Computed values

Pb2Sn2Se2STe (Pmmm, orthorhombic) by PBEsol (remark: doubtful: the cell and its end members may not have kept one structure) -> ΔH_mix relative to Pb2Sn2Se3Te (Pmmm) and Pb2Sn2S3Te (Pmmm) 0.604 meV atom⁻¹
Pb2Sn2SeS2Te (Pmmm, orthorhombic) by optB86b-vdW (remark: doubtful: the cell and its end members may not have kept one structure) -> ΔH_mix relative to Pb2Sn2Se3Te (Pmmm) and Pb2Sn2S3Te (Pmmm) 11.41 meV atom⁻¹